Calculated properties

compound  space group  system  theory  remark  mean outward shift of the defect site's first shell of neighbours [Å]  largest shift of a host atom [Å]
Nb-Pt-Zn compound NbPt12Zn3  P4/mmm, No. 123  neutral V_{Zn} defect (site 2 of 2), supercell size: 32 atoms  DFT-r2SCAN  -  -0.027  0.055
gold oxide (AuO)  C2/c, No. 15  neutral V_{Au} defect (next to 4 O), supercell size: 32 atoms  DFT-r2SCAN  -  0.293  0.534
indium gallium antimonide (InGa6Sb7)  P1, No. 1  neutral V_{Sb} defect (site 2 of 4), supercell size: 28 atoms  DFT-r2SCAN  -  -0.257  0.813
Sc-Zn-Al compound Sc2ZnAl3  Pmm2, No. 25  neutral V_{Sc} defect (next to 10 Al, 2 Sc and 2 Zn), supercell size: 36 atoms  DFT-r2SCAN  -  -0.014  0.173
magnesium cadmium telluride (MgCd5Te6)  R3, No. 146  neutral V_{Cd} defect (site 3 of 3), supercell size: 24 atoms  DFT-r2SCAN  -  -0.169  0.261
ordered Ta0.5Nb0.5N  P-62m, No. 189  neutral V_{N} defect, supercell size: 36 atoms  DFT-r2SCAN  -  0.012  0.034
calcium lanthanum tin nitride (CaLa2SnN)  P4/mmm, No. 123  neutral V_{La} defect, supercell size: 30 atoms  DFT-r2SCAN  -  0.135  0.300
Ir-Ag-Cu compound IrAgCu6  P4/mmm, No. 123  neutral Cu_{Ag} defect, supercell size: 32 atoms  DFT-r2SCAN  -  -0.055  0.068
Sn2SSe  R3m  neutral S vacancy, 28-atom cell  r2SCAN+rVV10  -  -0.176  0.177
lutetium scandium hafnium oxide (LuScHfO5)  Cmc21, No. 36  neutral V_{O} defect (site 1 of 5), supercell size: 32 atoms  DFT-r2SCAN  -  -0.006  0.089
Th3P4-type La3Te4  -  neutral V_{Te} defect, supercell size: 28 atoms  DFT-r2SCAN  -  0.011  0.287
Zr-Mn-Pt compound ZrMnPt2  I4/mmm, No. 139  neutral Pt_{Zr} defect, supercell size: 32 atoms  DFT-r2SCAN  -  -0.052  0.174
Ti-Mo compound TiMo7  P4/mmm, No. 123  neutral V_{Mo} defect (site 3 of 4), supercell size: 32 atoms  DFT-r2SCAN  -  -0.033  0.033
strontium indium oxide (Sr3InO)  Pmma, No. 51  neutral V_{O} defect, supercell size: 30 atoms  DFT-r2SCAN  -  0.230  0.253
lithium cadmium gallium sulfide (LiCd2GaS4)  I-42m, No. 121  neutral V_{Ga} defect, supercell size: 32 atoms  DFT-r2SCAN  -  -0.036  0.072
CdZn3Sn2O8  R-3m  neutral Cd-on-Sn antisite, 28-atom cell  DFT-r2SCAN  -  0.162  0.278
aluminum vanadium oxide (AlVO4)  Pnc2, No. 30  neutral v_{V} defect, supercell size: 24 atoms  DFT-HSE06  -  0.132  0.171
Ir-Co-Cu-Al compound IrCoCu2Al6  P3m1, No. 156  neutral Cu_{Co} defect, supercell size: 40 atoms  DFT-r2SCAN  -  0.053  0.114
MgLaNi2Si2  P-3m1  neutral Si vacancy, 24-atom cell  DFT-r2SCAN  -  0.312  0.509
yttrium scandium aluminum nitride (YSc3Al2N6)  P-3m1, No. 164  neutral V_{N} defect (next to 3 Al and 3 Y), supercell size: 48 atoms  DFT-r2SCAN  -  0.066  0.099
IO3Tl  R3m, No. 160  neutral V_{Tl} defect, supercell size: 45 atoms  DFT-r2SCAN  -  0.369  0.666
lanthanum iron germanide (La2FeGe4)  Amm2, No. 38  neutral V_{Ge} defect (site 1 of 4), supercell size: 35 atoms  DFT-PBEsol  -  0.183  0.185
MnRuNiGa  F-43m  neutral Ni-on-Ga antisite, 32-atom cell  DFT-r2SCAN  -  -0.022  0.034
titanium telluride (Ti5Te4)  I4/m, No. 87  neutral V_{Ti} defect (12-fold site), supercell size: 27 atoms  DFT-r2SCAN  -  -0.046  0.125
cadmium zinc sulfide (Cd5ZnS6)  R3, No. 146  neutral V_{Cd} defect (site 3 of 3), supercell size: 24 atoms  DFT-r2SCAN  -  -0.017  0.241
tetragonal OSZr  -  neutral V_{Zr} defect, supercell size: 24 atoms  DFT-r2SCAN  -  0.167  0.168
calcium zinc germanide (CaZnGe)  P63/mmc, No. 194  neutral Zn_{Ge} defect, supercell size: 24 atoms  DFT-r2SCAN  -  -0.024  0.024
Ti-Ta-Co-Pt compound TiTaCo4Pt2  Pmm2, No. 25  neutral Co_{Pt} defect (next to 6 Co, 2 Pt and 4 Ta), supercell size: 32 atoms  DFT-r2SCAN  doubtful  -0.053  0.089
Mo2RhPt  P4/mmm  neutral Mo-on-Pt antisite, 32-atom cell  DFT-r2SCAN  -  -0.007  0.033
WMo5N6  R32  neutral Mo vacancy (site 3 of 3), 48-atom cell  DFT-r2SCAN  -  0.046  0.119
iridium indium boride (Ir3InB)  Pm-3m, No. 221  neutral V_{B} defect, supercell size: 40 atoms  DFT-r2SCAN  -  -0.068  0.068
Sr-Mg-Ni-Ga compound SrMgNiGa  R3m, No. 160  neutral Ni_{Mg} defect, supercell size: 32 atoms  DFT-r2SCAN  -  -0.104  0.189